- gaseous Si(SiH3)F2, name: difluoro(silyl)silicon: PBE0-D3(BJ)//ωB97X-D3(BJ) adiabatic ionization energy 7.57 eV